DFT results

cubic Y$_2$O$_3$, calcium–germanium defect pair (Ca$_\text{Y}$–Ge$_\text{Y}$), charge +1, spin 1/2, on the Y site with 6 O at a mean 2.28 Å and the Y site with 6 O at a mean 2.28 Å, about C1 symmetry
functional: HSE
spin population summed over all Ca atoms: 0.00 electrons
spin population summed over all Ge atoms: 0.00 electrons
spin population summed over all O atoms: 1.03 electrons
spin population summed over all Y atoms: -0.02 electrons